Within r²SCAN, tetragonal Rb2NaAuF6 [I4/m, tetragonal] is found to have a field gradient Vzz (Au) of -37.3 ×10²¹ V/m², a field gradient's asymmetry (Au) of 0.00, a quadrupole coupling size (Au) of 494 MHz and a highest NQR line (Au) of 247 MHz.
Within r²SCAN, orthorhombic Y3IrSn [Cmcm, orthorhombic] is found to have a field gradient Vzz (Ir) of 12.1 ×10²¹ V/m², a field gradient's asymmetry (Ir) of 0.55, a quadrupole coupling size (Ir) of 240 MHz and a highest NQR line (Ir) of 126 MHz.
Within r²SCAN, Na2IrH2F8 [C2/m] is found to have a field gradient Vzz (Ir) of -35.8 ×10²¹ V/m² and a field gradient's asymmetry (Ir) of 0.00.
trigonal Hg2ReF6 [P-31m, trigonal] was studied in r²SCAN+rVV10, where its field gradient Vzz (Hg) equals 10.3 ×10²¹ V/m², its field gradient's asymmetry (Hg) equals 0.01, its quadrupole coupling size (Hg) equals 96.8 MHz and its highest NQR line (Hg) equals 48.4 MHz.
Within r²SCAN, tetragonal Ca2IrZnN [P4/mmm, tetragonal] is found to have a field gradient Vzz (Ir) of -44.5 ×10²¹ V/m² and a field gradient's asymmetry (Ir) of 0.00.
Within r²SCAN, rhombohedral BaPtAgIn [R3m, rhombohedral] is found to have a field gradient Vzz (Pt) of 24.5 ×10²¹ V/m² and a field gradient's asymmetry (Pt) of 0.00.
Within r²SCAN+U, tetragonal AlV2O4 [I41/amd, tetragonal] is found to have a field gradient Vzz (Al) of -0.13 ×10²¹ V/m², a quadrupole coupling size (Al) of 0.450 MHz and a highest NQR line (Al) of 0.135 MHz.
Ta2Ir2Au [P4/mbm] was studied in r²SCAN, where its field gradient Vzz (Ir) equals -5.99 ×10²¹ V/m² and its field gradient's asymmetry (Ir) equals 0.07.
Within r²SCAN, monoclinic IrSiSe [P21/c, monoclinic] is found to have a field gradient Vzz (Ir) of 14.5 ×10²¹ V/m², a field gradient's asymmetry (Ir) of 0.22, a quadrupole coupling size (Ir) of 286 MHz and a highest NQR line (Ir) of 144 MHz.
Within r²SCAN, tetragonal Pd7AuSe2 [I4/mmm, tetragonal] is found to have a field gradient Vzz (Au) of 0.87 ×10²¹ V/m², a field gradient's asymmetry (Au) of 0.00, a quadrupole coupling size (Au) of 11.5 MHz and a highest NQR line (Au) of 5.74 MHz.
Within r²SCAN, Zr3NiIrAuAl3 [P-6] is found to have a field gradient Vzz (Ir) of 43.9 ×10²¹ V/m², a field gradient's asymmetry (Ir) of 0.00, a quadrupole coupling size (Ir) of 866 MHz and a highest NQR line (Ir) of 433 MHz.
Within r²SCAN, rhombohedral Li2MgPt2Si2 [R-3m, rhombohedral] is found to have a field gradient Vzz (Pt) of 22.1 ×10²¹ V/m².
Within r²SCAN, TaCoNiPt [Pmmm] is found to have a field gradient Vzz (Pt) of 5.12 ×10²¹ V/m² and a field gradient's asymmetry (Pt) of 0.12.
Within r²SCAN, LaRhPtSb2 [P4/nmm] is found to have a field gradient Vzz (Pt) of -5.74 ×10²¹ V/m² and a field gradient's asymmetry (Pt) of 0.00.
Within r²SCAN, tetragonal Ti2AuZn2 [P4/mbm, tetragonal] is found to have a field gradient Vzz (Au) of 21.9 ×10²¹ V/m² and a field gradient's asymmetry (Au) of 0.00.
hexagonal Ba3LuIr2O9 [P63/mmc, hexagonal] was studied in r²SCAN, where its field gradient Vzz (Ir) equals 32.0 ×10²¹ V/m² and its field gradient's asymmetry (Ir) equals 0.00.
orthorhombic Bi3IrO7 [Cmcm, orthorhombic] was studied in r²SCAN, where its field gradient Vzz (Ir) equals 10.3 ×10²¹ V/m², its field gradient's asymmetry (Ir) equals 0.99, its quadrupole coupling size (Ir) equals 203 MHz and its highest NQR line (Ir) equals 117 MHz.
orthorhombic Cs2OsBr2F4 [Fmmm, orthorhombic] was studied in r²SCAN+rVV10, where its field gradient Vzz (Os) equals 28.4 ×10²¹ V/m² and its field gradient's asymmetry (Os) equals 0.29.
Within r²SCAN, tetragonal SrPtZnGe2 [I-4m2, tetragonal] is found to have a field gradient Vzz (Pt) of -2.09 ×10²¹ V/m² and a field gradient's asymmetry (Pt) of 0.00.
Within r²SCAN, hexagonal Ca3IrAl3Si2 [P-62m, hexagonal] is found to have a field gradient Vzz (Ir) of -16.6 ×10²¹ V/m² and a field gradient's asymmetry (Ir) of 0.00.
tetragonal YMgPt2 [P4/mmm, tetragonal] was studied in r²SCAN, where its field gradient Vzz (Pt) equals -14.9 ×10²¹ V/m² and its field gradient's asymmetry (Pt) equals 0.15.
Within r²SCAN, orthorhombic K2Ag2Au [Immm, orthorhombic] is found to have a field gradient Vzz (Au) of -27.0 ×10²¹ V/m², a field gradient's asymmetry (Au) of 0.50, a quadrupole coupling size (Au) of 357 MHz and a highest NQR line (Au) of 186 MHz.
Within r²SCAN, CaIr3Ge2 [P6/mmm] is found to have a field gradient Vzz (Ir) of 11.9 ×10²¹ V/m² and a field gradient's asymmetry (Ir) of 0.13.
Within r²SCAN, rhombohedral Ca2IrAl3 [R-3m, rhombohedral] is found to have a field gradient Vzz (Ir) of -0.92 ×10²¹ V/m² and a field gradient's asymmetry (Ir) of 0.00.
tetragonal SrLa3Au4 [P4/mmm, tetragonal] was studied in r²SCAN, where its field gradient Vzz (Au) equals 3.41 ×10²¹ V/m², its field gradient's asymmetry (Au) equals 0.59, its quadrupole coupling size (Au) equals 45.1 MHz and its highest NQR line (Au) equals 23.8 MHz.
tetragonal LaYIr2B2N2 [P4mm, tetragonal] was studied in r²SCAN, where its field gradient Vzz (Ir) equals 49.5 ×10²¹ V/m², its field gradient's asymmetry (Ir) equals 0.08, its quadrupole coupling size (Ir) equals 977 MHz and its highest NQR line (Ir) equals 489 MHz.
La2Ru3Ir [R-3m] was studied in r²SCAN, where its field gradient Vzz (Ir) equals -25.0 ×10²¹ V/m², its field gradient's asymmetry (Ir) equals 0.00, its quadrupole coupling size (Ir) equals 493 MHz and its highest NQR line (Ir) equals 247 MHz.
Within r²SCAN, Ru3Rh2Pt [C2/m] is found to have a field gradient Vzz (Pt) of 2.68 ×10²¹ V/m² and a field gradient's asymmetry (Pt) of 0.37.
Within r²SCAN+rVV10, PbOsF7 [P-1] is found to have a field gradient Vzz (Os) of 3.59 ×10²¹ V/m², a field gradient's asymmetry (Os) of 0.11, a quadrupole coupling size (Os) of 74.8 MHz and a highest NQR line (Os) of 37.5 MHz.
monoclinic Ni3IrB2 [C2/m, monoclinic] was studied in r²SCAN, where its field gradient Vzz (Ir) equals 16.6 ×10²¹ V/m², its field gradient's asymmetry (Ir) equals 0.76, its quadrupole coupling size (Ir) equals 327 MHz and its highest NQR line (Ir) equals 179 MHz.
tetragonal Cu4Au4Sn [I4/m, tetragonal] was studied in r²SCAN, where its field gradient Vzz (Au) equals -5.88 ×10²¹ V/m² and its field gradient's asymmetry (Au) equals 0.96.
tetragonal FeAuBr4 [P-42c, tetragonal] was studied in r²SCAN+U+rVV10, where its field gradient Vzz (Au) equals -1.56 ×10²¹ V/m², its field gradient's asymmetry (Au) equals 0.00, its quadrupole coupling size (Au) equals 20.7 MHz and its highest NQR line (Au) equals 10.3 MHz.